DFT results

Calculations on chalcopyrite AlCuS2 with DFT (r2SCAN) yield a r2SCAN high-frequency relative permittivity of 5.91.